DFT results

Compound; Symmetry; Case; Theory; Remark; Result
tetragonal AlIn2GaN4; No. 82; -; BLYP+D3(BJ); -; energy of mixing from In3GaN4 and Al3GaN4 in the I-42m structure 12.5 meV/atom
orthorhombic Sc3Mn2IrSnGe2; No. 38; -; r²SCAN; doubtful: two programs disagree under PBEsol; lattice constant b 11.89 Å
Ba2Pd3Ga4Sn; C222; Al substituting for Ga (site 1 of 3), 1 in 12; PBEsol; -; substitution energy -0.05 eV
Sc2RuAgC; P4/mmm; Fe substituting for Ru, 1 in 6; r²SCAN; -; "lattice constant a 4.589 Å; lattice constant c 3.832 Å; mean distance from the doped site to its 2 nearest neighbours 1.812 Å; change in volume per atom -0.483 %"